phonons alone in r2SCAN, at 300 K predicts that BaAu2 (P6/mmm) has a mean free path of electrons at 300 K of 13.6 nm.